First-principles data

crystal  space group  case  method  remark  result
Si  -  complex of a N substitutional and a Pt substitutional, charge 0, spin 1/2, about C1 symmetry, nucleus: Si with 1 Pt at 2.34 Å and 3 Si at 2.35 to 2.40 Å, 2.34 Å from the atom with the most spin  PBEsol on HSE06 geometries  this charge is never the stable one  net spin on the atom (in its Voronoi cell) 0.061 electrons
amorphous In-Zn-O with In:Zn = 1:3  -  O atom (bonded to 1 In and 3 Zn; 3.49 Å from the defect) at interstitial H (charge -1; as a hydroxyl; nearest metals Zn at 2.3 Å, Zn at 2.4 Å, Zn at 2.5 Å, Zn at 2.7 Å and Zn at 2.9 Å)  r2SCAN meta-GGA  not checked against measurements; a learned potential made the glass; it may ionize in a larger cell; metals trap two of the electrons, and in HSE06 such forms are almost never as stable as charge +1; includes a lasting rearrangement of the glass; without the cell's charged background, about 0.2 eV higher per unit of positive charge; with the core hole its sign may differ  initial-state O 1s binding-energy shift (relative to its element's mean in the defect-free film) -0.46 eV; initial-state O 1s binding-energy shift (relative to the same atom without the defect) 0.10 eV
V_O defect in the interface region of a-SiO<sub>2</sub> on a-InGaZnO<sub>4</sub>  -  at a depth of 1.3 Å in amorphous InGaZnO<sub>4</sub> from interface 1  r2SCAN meta-GGA  one site in one model; one charge is only metastable; a lower structure may be missing; the same calculation in HSE06 missed its lab check  transition level above valence band of amorphous InGaZnO4 (+2/+1) 2.52 eV
the gas-phase dissociative electron attachment e⁻ + GaCl(OH2) → Ga(OH2) + Cl⁻  -  -  r²SCAN-D4//ωB97X-D3(BJ)  not checked against measurements  thermochemical threshold energy at 0 K 1.31 eV
NMe2Pr adsorbed on α-cristobalite SiO2(101) with 4.9 single silanols per nm²  -  molecular adsorbate, areal density 0.61 nm⁻²  r²SCAN+rVV10  this method missed its lab check  adsorption energy (negative if bound) -0.98 eV
diffusion of the interstitial C in bulk Al3Sc  -  -  r2SCAN meta-GGA  this method missed its lab check  migration barrier 1.98 eV
amorphous oxide with a metal composition of In:Ga:Zn = 4:2:3  -  Ga atom (bonded to 4 O; 2.86 Å from the defect) at an O vacancy holding one H (charge +1; as H on metal; the missing O was bonded to 1 In, 1 Ga and 2 Zn; nearest metals Zn at 1.9 Å, Zn at 2.0 Å, Ga at 2.9 Å, Ga at 3.0 Å and In at 3.7 Å)  r2SCAN meta-GGA  not checked against measurements; a learned potential made the glass; includes a lasting rearrangement of the glass; without the cell's charged background, about 0.2 eV higher per unit of positive charge; with the core hole its sign may differ  initial-state Ga 1s binding-energy shift (relative to its element's mean in the defect-free film) 0.29 eV; initial-state Ga 1s binding-energy shift (relative to the same atom without the defect) 0.00 eV
a bilayer of WSSe (S-W-Se from the bottom) on MoSSe (Se-Mo-S from the bottom) with its upper layer shifted 7/12 of the cell's long diagonal from AbA AbA stacking  -  sites lettered from the bottom, anions in capitals, strained to a common lattice, AbA BcB is at 1/3  r²SCAN+rVV10  not checked against measurements  energy relative to AbA BcB stacking 7.87 meV per unit cell; interlayer spacing between the facing atomic planes 3.138 Å; electrostatic potential step (vacuum above minus below) 51.0 mV
wurtzite GaN with Zn on 8.33% of the cation sites and Ti on 8.33% of the cation sites  -  stress-free, one quasi-random Ga40Zn4Ti4N48 cell  DFT-LDA  not checked against measurements  longitudinal sound speed along c at open circuit 7.80 km/s
reactant-side complex (gas-phase protolysis, ZnCl<sub>2</sub> + CH<sub>3</sub>OH → Zn(CH<sub>3</sub>O)Cl + HCl)  -  multiplicity: singlet  PW6B95-D3(BJ)//ωB97X-D3(BJ)  not checked against measurements  enthalpy at 298 K relative to the separated reactants -67.3 kJ/mol
short-circuited CoSi<sub>2</sub>/o-ZrO<sub>2</sub>/CoSi<sub>2</sub> heterostructure (polar Pca2_1 phase, Si-terminated electrodes, all layers (111)-oriented)  -  6 cation planes thick, fluorite-type CoSi2 strained to fit the film, abrupt single-domain model, polarization counted from cubic fluorite, at the interface that the polarization points toward  r²SCAN+rVV10  not checked against measurements  distance from the film's outermost cations to the electrode's first plane 2.53 Å; buckling of the electrode's first plane 0.18 Å; Bader charge of the nearer half of the electrode 0.45 e/nm²; mean Bader charge of the film's outermost O -1.42 e; greatest height of the film's O beyond its outermost cations 0.92 Å
β-Si<sub>3</sub>N<sub>4</sub>  P6<sub>3</sub>/m  C at an interstitial site, spin state with total moment 2 μB for defect charge 0 and 1 μB for defect charge -1  HSE06 hybrid DFT  such energies were too low in their lab check  vertical emission energy if radiative (electron capture at charge 0) 1.99 eV; vertical photoionization energy (electron release from charge -1) 4.85 eV; vertical emission energy if radiative (hole capture at charge -1) 0.91 eV; vertical photoionization energy (hole release from charge 0) 3.78 eV
AlN  -  complex of a B-on-Al substitution and H at an interstitial site, charge state -1  r2SCAN meta-GGA  such values missed their lab check  initial-state N 1s binding-energy shift from the perfect crystal (mean over 2 atoms 1.8 Å from the defect's centre, the lower in value of 2 sorts there) -0.19 eV; initial-state N 1s binding-energy shift from the perfect crystal (one atom 1.8 Å from the defect's centre, the higher in value of 2 sorts there) -0.11 eV; initial-state N 1s binding-energy shift from the perfect crystal (one atom 2.6 Å from the defect's centre, the lower in value of 2 sorts there) -0.63 eV; initial-state N 1s binding-energy shift from the perfect crystal (mean over 2 atoms 2.6 Å from the defect's centre, the higher in value of 2 sorts there) -0.46 eV; initial-state N 1s binding-energy shift from the perfect crystal (one atom 3.5 Å from the defect's centre) -2.03 eV; initial-state N 1s binding-energy shift from the perfect crystal (one atom 3.8 Å from the defect's centre) -0.61 eV
an extra Pb atom in porous organosilicate glass (SiCOH) with two methyl groups to three Si  -  Fermi level at mid-gap  r2SCAN meta-GGA  not checked against measurements; the glass is a bond-switching model; a higher charge may be more stable  most stable charge state 1 e
decomposition of adsorbed Al(acac)I2 to adsorbed AlI<sub>2</sub> and an adsorbed acetylacetonate ligand on the Al/Co-terminated (110) surface of CoAl  -  acac: acetylacetonate  harmonic transition-state theory on optB88-vdW//rev-vdW-DF2  the same calculation in rev-vdW-DF2 missed its lab check on barriers; a bond is so stretched that an adsorbate may be little more than its pieces; the program warned about an electronic state; the barrier may be far too high, as the path may not begin at the reactant's lowest pose  log10 of the backward rate constant in s⁻¹ (300 °C, per site at unit coverages) 8.2
appearance of H⁺ from gaseous SiHF<sub>3</sub> under electron impact (co-products: SiF<sub>3</sub> + 2 e⁻)  -  -  PBE0-D3(BJ)//ωB97X-D3(BJ)  not checked against measurements  thermochemical threshold energy at 0 K 17.68 eV
amorphous In-Zn oxide (In:Zn = 1:1)  -  O atom (bonded to 3 In and 1 Zn at 1.99 to 2.52 Å), defect-free, quenched sample 2  HSE06 on r²SCAN geometries  such values missed their lab check; a learned potential made the glass  quadrupole coupling C_Q of ¹⁷O -2.86 MHz
TiI4 adsorbed on TiN(100) exposing both N and Ti atoms  -  -  detailed balance with unit sticking on r²SCAN+rVV10//rev-vdW-DF2  the same calculation in rev-vdW-DF2 missed its lab check on binding energies; an adsorbed state has a lower form, perhaps behind a barrier  log10 of the desorption rate constant in s⁻¹ (200 °C) -10.1; log10 of the desorption rate constant in s⁻¹ (300 °C) -5.4; log10 of the desorption rate constant in s⁻¹ (400 °C) -2.2
gas-phase reaction NbO(OH)3 → NbO(OH)2 + OH  -  -  CCSD(T)//PBE0-D3(BJ)  not checked against measurements  bond dissociation enthalpy at 298 K 496.0 kJ/mol
Al<sub>3</sub>Zr<sub>4</sub>  P6/mmm  -  LAK  not checked against measurements  ballistic conductance per area (across the (0001) plane) 0.470 ×10¹⁵ S/m²; ballistic conductance per area (across the (10-10) plane) 0.308 ×10¹⁵ S/m²; ballistic conductance per area (across the (11-20) plane) 0.305 ×10¹⁵ S/m²; ballistic conductance per area (across the (10-11) plane) 0.448 ×10¹⁵ S/m²; ballistic conductance per area (mean over all planes) 0.406 ×10¹⁵ S/m²
H interstitial in amorphous Ga-Zn-O (Ga:Zn = 2:1)  -  average over sites  HSE06 (relaxed in HSE06) + transition-state theory with r²SCAN prefactors  a learned potential made the glass; not checked against measurements  log10 of the lowest-barrier hop's rate per second (charge +1, the proton moves to another O, at 100 °C) 4.7; log10 of the lowest-barrier hop's rate per second (charge +1, the proton moves to another O, at 250 °C) 7.1; log10 of the lowest-barrier hop's rate per second (charge +1, the proton moves to another O, at 400 °C) 8.4
the gas-phase dissociative ionization e⁻ + Ni(C2Me2)(CO)3 → Ni(CO)3⁺ + MeC≡CMe + 2 e⁻  -  C2Me2: 2-butyne  r²SCAN-D4//ωB97X-D3(BJ)  not checked against measurements; the double hybrid and the other functionals disagree  thermochemical threshold energy at 0 K 9.44 eV
bare monoclinic HfO2(001)  -  Cl atom (bonded to Mo, and to Hf of the surface) of intact adsorbed MoO2Cl2, coverage 0.95 per nm²  HSE06 ΔSCF on r²SCAN+rVV10 geometries  not checked against measurements; the surface is metastable, as it has a lower form; partly dissociated, with a bond stretched by over 18%; at best metastable, as a reacted form is lower; a bond of the surface opens  core-level Cl 2p3/2 binding-energy shift (relative to Cl bonded to Mo in gaseous MoO2Cl2) -2.73 eV
2H-WS2 (P63/mmc) with Nb on 12.5% of the W sites (2.3×10²¹ cm⁻³)  -  bulk layered crystal, periodic array of neutral dopants, at the undoped r2SCAN+rVV10 lattice, no spin-orbit coupling  HSE06 on r²SCAN+rVV10 geometries  this method missed its lab check  optical effective mass along c (undoped host with as many holes in rigid bands) 1.11 m_e; optical effective mass perpendicular to c (undoped host with as many holes in rigid bands) 0.677 m_e
gas-phase reaction SiH3OCH(CH3)2 → CH3CHCH2 + SiH3OH  -  -  PBE0-D3(BJ)  the same calculation in ωB97M-V missed its lab check on main-group barriers  activation enthalpy at 298 K (one step) 241.5 kJ/mol; activation entropy at 298 K and 1 bar (one step) 5 J/(mol K)
GaN  -  P-on-Ga substitution, ground-state structure at each charge state q  DD-r²SCAN  not checked against measurements  relaxation volume (charge +2, Fermi level at the valence band top) -5.1 Å³; relaxation volume (charge +2, Fermi level at the conduction band bottom) 6.9 Å³; slope of the formation energy with tensile biaxial strain in the (001) plane (charge +2, Fermi level at the valence band top) 45 meV/%; slope of the formation energy with tensile strain under uniaxial stress along [100] (charge +2, Fermi level at the valence band top) 15 meV/%
gaseous SiCl(OMe)2⁻  -  singlet, anion of: chlorodimethoxosilicon  ωB97X-D3(BJ)  -  zero-point energy 2.338 eV
Hf<sub>0.5</sub>Zr<sub>0.5</sub>O<sub>2</sub> with the monoclinic P21/c structure and dual cation substitution by Y (6.25%) and Ta (6.25%)  -  fully relaxed, single Hf<sub>14</sub>Zr<sub>14</sub>Y<sub>2</sub>Ta<sub>2</sub>O<sub>64</sub> SQS  r²SCAN+rVV10  not checked against measurements  energy relative to the polar Pca21 phase -32.4 meV per formula unit
gaseous CoClBr⁺  -  cation of: bromochlorocobalt  ωB97M-V//ωB97X-D3(BJ)  -  ground-state spin multiplicity 5
gas-phase ion-pair formation e⁻ + SiCpF2 → SiCpF⁺ + F⁻ + e⁻  -  -  r²SCAN-D4//ωB97X-D3(BJ)  not checked against measurements  thermochemical threshold energy at 0 K 9.23 eV
H loss from CH<sub>3</sub>CH<sub>2</sub>CH<sub>2</sub>CH<sub>3</sub>* to give CH<sub>3</sub>CH<sub>2</sub>CH<sub>2</sub>CH<sub>2</sub>* and H* on the Si-terminated (10-11) facet of hexagonal-phase MoSi<sub>2</sub>  -  -  harmonic transition-state theory on RPBE//rev-vdW-DF2  -  log10 of the backward rate constant in s⁻¹ (300 °C, per site at unit coverages) -1.2; log10 of the reaction probability per collision from the gas (300 °C) -19.3
gaseous Ru(CO)3(N2)  -  name: tricarbonyl(dinitrogen)ruthenium  ωB97X-D3(BJ)  -  Hirshfeld charge on the Ru atom 0.15 e; least positive Hirshfeld charge on one carbonyl ligand -0.09 e; most positive Hirshfeld charge on one carbonyl ligand -0.05 e; Hirshfeld charge on the dinitrogen ligand 0.08 e